Calculated properties

[r2SCAN+rVV10//rev-vdW-DF2] surface reaction Co(PF3)3_ads → Co(PF3)2_ads + PF3_ads at the Co/Si-terminated (100) surface of CoSi (remark: this method puts whole depositions too far uphill; a bond is so stretched that an adsorbate may be little more than its pieces; the energy of spin polarization is rev-vdW-DF2's; the slab's lower magnetic state isn't used): ΔE_rxn (species adsorbed separately) = -1.20 eV
[ωB97X-D3(BJ)] gaseous Ta(O)Me3⁺, doublet, cation of: trimethyloxotantalum: ZPVE = 2.856 eV